Calculated properties

BN (space group F-43m), Cl_N, neutral charge state | PBEsol (remark: from a small supercell, whose images affect the defect strongly) | shortest Cl–B interatomic distance 1.82 angstrom | Cl–B stretching force constant for the nearest B atom 9.0 eV/Å² | Cl–B distance (2nd to 3rd nearest B atoms) 1.83 angstrom | radial force constant kr between Cl and each of the 2nd to 3rd closest neighbouring B atoms 8.1 eV/Å² | 4th shortest Cl–B interatomic distance 2.20 angstrom | Cl–B stretching force constant for the 4th nearest B atom 5.1 eV/Å²